Q: What does r2SCAN+rVV10 give for Br5 Cs2 In2 (Ima2, no. 46)?
A: The 5s-projected local density of states at the Fermi level per eV per indium atom is 0.19, the 5p-projected local density of states at the Fermi level per eV per indium atom is 0.059 and the 4p-projected local density of states at the Fermi level per eV per bromine atom is 0.052.

Task: estimate the r2SCAN result for Cr1 Ta1 Zn1 (R$\bar{3}$m, no. 166).
Answer: 5d-projected local density of states at the Fermi level per eV per tantalum atom 0.68, 3d-projected local density of states at the Fermi level per eV per chromium atom 0.75 and 3d-projected local density of states at the Fermi level per eV per zinc atom 0.016

Task: estimate the r2SCAN result for La8Ag2Zn (C2/m).
Answer: 5d-projected local density of states at the Fermi level per eV per lanthanum atom 1.13, 4f-projected local density of states at the Fermi level per eV per lanthanum atom 0.13, 4d-projected local density of states at the Fermi level per eV per silver atom 0.070 and 3d-projected local density of states at the Fermi level per eV per zinc atom 0.020

Q: What does r2SCAN give for Mg14 Ti1 Zn1 (P$\bar{6}$m2, no. 187)?
A: The 3d-projected local density of states at the Fermi level per eV per titanium atom is 1.91 and the 3d-projected local density of states at the Fermi level per eV per zinc atom is 0.004.

Task: estimate the r2SCAN result for Y3ZnIn2 (P-3m1).
Answer: 4d-projected local density of states at the Fermi level per eV per yttrium atom 0.94, 3d-projected local density of states at the Fermi level per eV per zinc atom 0.012, 5s-projected local density of states at the Fermi level per eV per indium atom 0.035 and 5p-projected local density of states at the Fermi level per eV per indium atom 0.19

Task: estimate the r2SCAN result for Ga1 Sn2 Ta5 (I4/mcm, no. 140).
Answer: 5d-projected local density of states at the Fermi level per eV per tantalum atom 0.77, 4s-projected local density of states at the Fermi level per eV per gallium atom 0.008, 4p-projected local density of states at the Fermi level per eV per gallium atom 0.12, 5s-projected local density of states at the Fermi level per eV per tin atom 0.014 and 5p-projected local density of states at the Fermi level per eV per tin atom 0.12

Q: What does r2SCAN give for Y2VCo16 (R3m)?
A: The 4d-projected local density of states at the Fermi level per eV per yttrium atom is 0.57, the 3d-projected local density of states at the Fermi level per eV per vanadium atom is 1.20 and the 3d-projected local density of states at the Fermi level per eV per cobalt atom is 0.82.

Task: estimate the r2SCAN result for ordered TiFeRhIn$_{0.5}$Ga$_{0.5}$ (P$\bar{4}$m2, no. 115).
Answer: 3d-projected local density of states at the Fermi level per eV per titanium atom 0.35, 3d-projected local density of states at the Fermi level per eV per iron atom 0.59, 4d-projected local density of states at the Fermi level per eV per rhodium atom 0.27, 5s-projected local density of states at the Fermi level per eV per indium atom 0.012, 5p-projected local density of states at the Fermi level per eV per indium atom 0.15 and 4s-projected local density of states at the Fermi level per eV per gallium atom 0.014